{"compound": "Ca4PtAu(001) surface", "space_group": "C2/c", "system": "10.9 Å thick layer", "method": "WC", "remark": "doubtful: it includes the strain energy of another functional's geometry", "surface energy [J/m²]": 0.91}
{"compound": "In5Ga2P5As2", "space_group": "Cm", "system": "tin replacing indium (site 1 of 5), sublattice concentration 1/15", "method": "AK13", "theoretical widest gap near the Fermi level [eV]": 0.924, "theoretical gap between filled and empty levels [eV]": 0.000}
{"compound": "K3BP2(110) surface", "space_group": "C2/c", "system": "12.3 Å thick layer", "method": "r²SCAN", "electron affinity [eV]": 1.12}
{"compound": "Sr2CoReO6", "space_group": "P21/c", "system": "N substituting for O (site 1 of 3), 1 in 24", "method": "r²SCAN", "remark": "not the ground state", "lattice constant a [Å]": 5.596, "lattice constant b [Å]": 5.570, "lattice constant c [Å]": 9.625, "mean distance from the doped site to its 2 nearest neighbours [Å]": 1.845, "change in volume per atom [%]": 0.080}